First-principles data

DFT-LDA gives Ag replacing Pb (Ag_Pb) in tetragonal PbPd6Zn (space group P4/mmm) (substituted fraction x = 1/4) (remark: doubtful: it includes the strain energy of another functional's geometry) a substitution energy of 1.06 eV. GGA-PBEsol predicts that triclinic ordered PdTe0.75Se0.25S (space group P1) has a formation energy of -0.28 eV/atom.